Calculations on Zn at an interstitial site in Ti$_{4}$Ta$_{2}$C$_{5}$ (space group C2/m) with DFT-r2SCAN yield a binding energy (BE) of one additional Zn atom of -2.97 eV, a voltage for inserting one zinc atom of -1.48 V, a ΔV$_{rel}$(Zn_i) of 12.3 Å^3 and a ΔM$_{tot}$ of the cell on adding one Zn atom of 0.00 Bohr magnetons.